Calculations on NaLi4Mg4Zn5BeAl5Te20 (I-4) with derived from HSE06, and from the study of doping limits (r2SCAN, against HSE06's band edges) yield an energy span from the hole-doping limit to the electron-doping limit of 0.58 eV.